Computed values

## thermal Rh ALD on a Rh(100) substrate with RhCp(CO)2 as the precursor, O3 as the first co-reactant and H2 as the second, doses: 10 Pa for 2 s then 100 Pa for 10 s then 100 Pa for 10 s, with 5 s purges
a mean-field microkinetic model on RPBE//rev-vdW-DF2 (worse than guessing on published processes) results
remark: this model missed its lab check; the precursor already loosens a ligand as it lands; the model has no sink for the precursor's carbon, so any that stays limits growth; saturation is unsure, as dense layers rebuild the surface; self-limited growth
net Rh atom uptake per ALD cycle at 200 °C: 3.5 atoms/nm²
net Rh atom uptake per ALD cycle at 300 °C: 2.8 atoms/nm²